Zn2SSe (P-4m2), P-4m2 order with 67% unlike pairs
functional: PBEsol
energy measured from that of the P-4m2 ordering with an unlike-pair fraction of 33%: 1.422 meV per atom